Computed values

m-zirconium oxide, nitrogen-scandium pair (N_{O}–Sc_{Zr}), charge +1, spin 1/2, on the O site with 3 Zr at a mean 2.09 Å, about C1 symmetry, nucleus: Sc with 6 O at 2.06 to 2.27 Å and 1 N at 2.13 Å, part of the defect, 2.13 Å from the atom with the most spin
functional: HSE06
remark: transition-metal guests' couplings missed their lab check
isotropic ⁴⁵Sc hyperfine coupling a: -6.73 MHz
axial ⁴⁵Sc hyperfine coupling b (A∥ = a + 2b): 1.29 MHz

amorphous In-Ga oxide (In:Ga = 2:1), O atom (bonded to 3 In and 1 Ga at 1.92 to 2.30 Å), defect-free, quenched sample 7
functional: r2SCAN with semicore states
remark: such values missed their lab check; a learned potential made the glass
quadrupole coupling C_Q of ¹⁷O: 3.21 MHz